First-principles data

1. tetragonal intermetallic Y5MgCu4(100) surface (P4/mmm), terminated by Cu (out of MgCu4), with 5 Y beneath: DFT (r2SCAN) E_vac − EF 3.54 eV
2. orthorhombic BaAu2P4 (barium gold phosphide) (Fddd), As(P) center, at the allowed chemical potentials that minimize its formation energy: r²SCAN with HSE06 band edges formation energy (charge 0, Fermi level at VBM) 0.09 eV
3. hexagonal NiSb(10-11) surface, terminated by half a layer of Ni, with Sb beneath: DFT (r2SCAN) isotropic surface stress f (tensile positive) 0.5 N/m
4. monoclinic Ag2Ni2AsO6(010) surface (C2/m), AgNiO2-terminated, with AsO2 beneath: DFT (r2SCAN) isotropic surface stress f (tensile positive) -0.8 N/m
5. cubic intermetallic PrNi4Cd(100) surface (F-43m), terminated by half a layer of Cd, with 2 Ni beneath: DFT (r2SCAN) isotropic surface stress f (tensile positive) 1.3 N/m
6. rhombohedral FOSm (R3̄m), Sm-site Mg: r²SCAN with HSE06 band edges (remark: further charges may be stable) spectral width of the emission at T = 300 K (e⁻ capture, initial q = 0) 0.78 eV
7. orthorhombic BaNdGaO4 (barium neodymium gallium oxide) (P2_12_12_1), V(Ga) center: r²SCAN with HSE06 band edges (remark: further charges may be stable; 4f levels left out) (+/0) donor level above the valence band 1.64 eV, (+/0) donor level below the conduction band 3.84 eV, (0/-) acceptor level above the valence band 1.64 eV, (0/-) acceptor level below the conduction band 3.84 eV, (-/2-) double acceptor level above the valence band 1.73 eV, (-/2-) double acceptor level below the conduction band 3.75 eV
8. orthorhombic CaGeO3 perovskite: r²SCAN with HSE06 band edges p-type doping limit above the VBM 1.07 eV, depth of the n-type pinning level below EC -0.23 eV
9. B4 ZnO, nearest-neighbor V(O)–Cl(O) pair: PBE0 binding energy Eb (isolated defects minus complex) for (Cl(O)-V(O))³⁺ formed from Cl(O)⁺ + V(O)²⁺ -0.79 eV, binding energy Eb (isolated defects minus complex) for (Cl(O)-V(O))⁺ formed from Cl(O)⁺ + V(O)⁰ 0.10 eV
10. aluminate sodalite Cd4Al6O12Te(100) surface, terminated by half a layer of Al, with 2 Cd beneath: DFT (r2SCAN) calculated Eg,surf 1.37 eV
11. monoclinic InGaZnO4 (indium gallium zinc oxide) (P2/m), nearest-neighbor V(O)–Al(Zn) pair, ordered alloy phase: hybrid DFT (HSE06) binding energy Eb (isolated defects minus complex) for (Al(Zn)-V(O))³⁺ formed from Al(Zn)⁺ + V(O)²⁺ -0.85 eV, binding energy Eb (isolated defects minus complex) for (Al(Zn)-V(O))⁺ formed from Al(Zn)⁺ + V(O)⁰ -0.42 eV
12. cubic K2LiGaF6 (potassium lithium gallium fluoride) (Fm-3m), Er(Li) center, at the allowed chemical potentials that minimize its formation energy: r²SCAN with HSE06 band edges formation energy with the Fermi level at midgap 0.39 eV
13. rock-salt BaTe (Fm-3m), (210) surface, ending in half a plane of BaTe over BaTe: r²SCAN+rVV10 specific surface energy 0.57 J m⁻²
14. monoclinic Sr4AlNbO8 (strontium aluminum niobium oxide) (P2_1/c), hole self-trapping: DFT (r2SCAN) E_trap 0.84 eV, height of the level above the top of the valence band 1.98 eV, distortion energy E_dist 1.14 eV
15. SrFe3(P2O7)2 (P21/c), (100) surface, ending in half a plane of FeO2 over O, from the bulk band edges: hybrid DFT (HSE06) VBM depth below vacuum 6.67 eV
16. monoclinic LaP5 (lanthanum phosphide) (P2_1/m), (011) slab, P-terminated, with P, P and P beneath: DFT (r2SCAN) height of occupied surface states above the valence-band maximum (VBM) 0.11 eV, isotropic surface stress f (tensile positive) 0.4 N/m